With GGA-PBEsol, we obtain for CrB-type vanadium monoboride (uniaxial strain ε = -0.8% along [010]) a lowest ω_opt(Γ) (< 0 if imaginary) of 290.7 1/cm.